Simulation summary

ordered BeTe0.75Se0.25 (Amm2) by r²SCAN+D3(BJ)-ATM -> mean atomic volume 21.9 Å^3/atom
CuGe2La2Pd (P-6m2), under uniaxial strain of +0.8% in the [1-100] direction by HSE06 hybrid DFT (remark: without LO-TO splitting) -> top zone-centre optical mode 218 cm-1
kesterite Cu2S4SnZn, (001) in-plane biaxial strain of +2.4% by revPBE0 -> theoretical smallest direct gap 1.908 eV
Cl6FrPt (R-3m) by r²SCAN-L -> average DOS within approximately ±0.4 eV of the Fermi level 1.346 states/eV per atom
HfCl2IBr (Pc) by DFT-LDA -> mean atomic volume 29.1 Å^3/atom
NaC (Immm) by PBE0 -> theoretical band-gap energy 5.53 eV
MgSe2Sr (R-3m), (0001) in-plane biaxial strain of +0.5% by r2SCAN meta-GGA -> theoretical band-gap energy 2.78 eV
BeMg3Se4 (P-43m) by DFT (PBEsol) -> optical birefringence (extraordinary minus ordinary) 0.000
PdTa2Zn2Zr (I4mm) by vdW-DF-C09 -> average DOS within approximately ±0.4 eV of the Fermi level 0.852 states/eV per atom
Mo3S4Se2 (Cm), at the lattice parameters of Hf3S4Se2 by r²SCAN+rVV10 -> average DOS within approximately ±0.2 eV of the Fermi level 0.388 states/eV per atom, spin polarization P close to the Fermi level 32.75 %
GePbSSe2Sn (Amm2) by DFT (PBEsol) (remark: doubtful: the cell and its end members may not have kept one structure) -> Pb2SnSSe2–Ge2SnSSe2 mixing energy (I4mm endmembers as reference) 21.54 meV per atom
GePtO4 (I41md) by rSCAN (remark: doubtful: it includes the strain energy of another functional's geometry) -> E_form -1.25 eV atom⁻¹